First-principles data

| crystal | symmetry | method | remark | ΔEf [eV per atom] |
|---|---|---|---|---|
| Fe₃Co₅ | Pm | r2SCAN | doubtful: it includes the strain energy of another functional's geometry | -0.1 |